crystal  theory  remark  result
the reaction SiI* → I* + Si* on Si-terminated TiSi(210) (axes b < c < a)  rev-vdW-DF2  -  d<sub>TS</sub>(Si-I), breaking bond 3.42 Å; abs(ν<sub>imag</sub>) at the TS, rigid slab 13 cm^-1; net adsorbate charge at the transition state from Bader analysis -0.67 e; ZPE correction to E<sub>a</sub>,fwd -0.01 eV
reaction cyclo[CH(SiI<sub>2</sub>)CHCHCHCH]* → cyclo[CH(SiI)CHCHCHCH]* + I* on Si-terminated NiSi<sub>2</sub>(111)  rev-vdW-DF2  -  d<sub>TS</sub>(Si-I), breaking bond 3.34 Å; abs(ν<sub>imag</sub>) at the TS, rigid slab 107 cm^-1; net adsorbate charge at the transition state from Bader analysis -1.52 e; ZPE correction to E<sub>a</sub>,fwd -0.02 eV
SiBr<sub>3</sub>I* decomposition to SiBr<sub>3</sub>* + I* on the Si termination of C49-TiSi<sub>2</sub>(021) in the a < c < b cell setting  rev-vdW-DF2  -  d<sub>TS</sub>(Si-I), breaking bond 2.82 Å; abs(ν<sub>imag</sub>) at the TS, rigid slab 17 cm^-1; net adsorbate charge at the transition state from Bader analysis -0.40 e; ZPE correction to E<sub>a</sub>,fwd -0.01 eV
loss of one I atom from adsorbed SiI<sub>2</sub>CH<sub>3</sub> to the surface, forming SiICH<sub>3</sub>* and I*, on Si-terminated WSi<sub>2</sub>(112) in the tetragonal phase  rev-vdW-DF2  -  d<sub>TS</sub>(Si-I), breaking bond 2.86 Å; abs(ν<sub>imag</sub>) at the TS, rigid slab 15 cm^-1; net adsorbate charge at the transition state from Bader analysis -0.25 e; ZPE correction to E<sub>a</sub>,fwd -0.02 eV
surface reaction SiCl<sub>2</sub>I* → SiCl<sub>2</sub>* + I* on the Si-terminated MnP-type RhSi(011) surface (axes b < a < c)  rev-vdW-DF2  -  d<sub>TS</sub>(Si-I), breaking bond 2.84 Å; abs(ν<sub>imag</sub>) at the TS, rigid slab 9 cm^-1; net adsorbate charge at the transition state from Bader analysis -0.12 e; ZPE correction to E<sub>a</sub>,fwd -0.01 eV
reaction SiHI* → SiH* + I* on Si-terminated ZrSi2(021) (axes c < a < b)  rev-vdW-DF2  -  d<sub>TS</sub>(Si-I), breaking bond 2.81 Å; abs(ν<sub>imag</sub>) at the TS, rigid slab 38 cm^-1; net adsorbate charge at the transition state from Bader analysis -0.42 e; ZPE correction to E<sub>a</sub>,fwd -0.02 eV
surface dissociation step SiF<sub>2</sub>I* + * → SiF<sub>2</sub>* + I* on Co/Si-terminated CoSi(100)  rev-vdW-DF2  -  d<sub>TS</sub>(Si-I), breaking bond 4.44 Å; abs(ν<sub>imag</sub>) at the TS, rigid slab 30 cm^-1; net adsorbate charge at the transition state from Bader analysis -0.12 e; ZPE correction to E<sub>a</sub>,fwd -0.01 eV
surface dissociation step SiClI* + * → SiCl* + I* on Ni/Si-terminated NiSi(111)  rev-vdW-DF2  the saddle has no imaginary mode on a rigid slab; the surface itself rearranges; the barrier may be too low, as DFT didn't follow the whole path  d<sub>TS</sub>(Si-I), breaking bond 3.83 Å; net adsorbate charge at the transition state from Bader analysis -0.31 e; ZPE correction to E<sub>a</sub>,fwd 0.00 eV
the reaction SiICH3* → SiCH3* + I* on Si-terminated Mo3Si(110)  rev-vdW-DF2  -  d<sub>TS</sub>(Si-I), breaking bond 2.96 Å; abs(ν<sub>imag</sub>) at the TS, rigid slab 93 cm^-1; net adsorbate charge at the transition state from Bader analysis -0.23 e; ZPE correction to E<sub>a</sub>,fwd -0.01 eV
SiI<sub>3</sub>* dissociation into SiI<sub>2</sub>* + I* on ScSi(010) (Sc/Si termination, c < a < b setting)  rev-vdW-DF2  the saddle is mainly another motion than the bond's breaking; a reactant or product has no intact minimum; further bonds break past the saddle  d<sub>TS</sub>(Si-I), breaking bond 2.69 Å; abs(ν<sub>imag</sub>) at the TS, rigid slab 51 cm^-1; net adsorbate charge at the transition state from Bader analysis -1.18 e; ZPE correction to E<sub>a</sub>,fwd -0.01 eV
SiClI<sub>2</sub>* → SiClI* + I* on the Si-terminated CoSi<sub>2</sub>(111) surface  rev-vdW-DF2  -  d<sub>TS</sub>(Si-I), breaking bond 2.70 Å; abs(ν<sub>imag</sub>) at the TS, rigid slab 19 cm^-1; net adsorbate charge at the transition state from Bader analysis -0.09 e; ZPE correction to E<sub>a</sub>,fwd -0.01 eV
the reaction SiI3* → SiI2* + I* on Ru/Si-terminated CsCl-type RuSi(110)  rev-vdW-DF2  -  d<sub>TS</sub>(Si-I), breaking bond 3.50 Å; abs(ν<sub>imag</sub>) at the TS, rigid slab 26 cm^-1; net adsorbate charge at the transition state from Bader analysis -0.22 e; ZPE correction to E<sub>a</sub>,fwd -0.02 eV
bond scission in SiFI* yielding SiF* + I* on hexagonal MoSi<sub>2</sub>(10-11) terminated by Si atoms  rev-vdW-DF2  the surface itself rearranges  d<sub>TS</sub>(Si-I), breaking bond 3.26 Å; abs(ν<sub>imag</sub>) at the TS, rigid slab 67 cm^-1; net adsorbate charge at the transition state from Bader analysis -0.31 e; ZPE correction to E<sub>a</sub>,fwd -0.01 eV
SiI<sub>2</sub>CH<sub>3</sub>* → SiICH<sub>3</sub>* + I* on the Si-terminated TaSi<sub>2</sub>(10-12) surface  rev-vdW-DF2  -  d<sub>TS</sub>(Si-I), breaking bond 3.25 Å; abs(ν<sub>imag</sub>) at the TS, rigid slab 80 cm^-1; net adsorbate charge at the transition state from Bader analysis -0.44 e; ZPE correction to E<sub>a</sub>,fwd -0.01 eV